First-principles data

| Crystal | System | Method | Remark | Result |
|---|---|---|---|---|
| H-decorated P_Si near the interface of SiO2 on Si(001), interface model 3 | 7.7 Å from interface 1 on the Si side | TASK | one site in one model; a metastable level in HSE06; the passivant doesn't stay bonded at the defect; its depth differs with its charge; the same calculation in HSE06 missed its lab check | Et − Ev (+2/+1), Si 0.13 eV |
| a Si vacancy near the interface of HfSiO4 on Si(001) | 1.8 Å into the Si from interface 1, the upper (001) face of Si against HfSiO4, at a site bonded to 4 Si | TASK | one site in one model; a metastable level in HSE06; a nearby site is lower; a lower state of another sort isn't counted; the defect moves or rebonds away from this site; its rebonding leaves an atom further out short of a bond; not converged with the cell's size; the same calculation in HSE06 missed its lab check | Et − Ev (-1/-2), Si 0.74 eV |
| 2 added H at a regular Si-Si bond near the Si4O5N2/Si(001) interface | at a depth of 0.1 Å in amorphous Si4O5N2 from interface 2 | DFT-r2SCAN | one site in one model; one charge is only metastable; the passivant doesn't stay bonded at the defect; the defect moves or rebonds away from this site; the same calculation in HSE06 missed its lab check | Et − Ev (+2/0), Si -0.46 eV |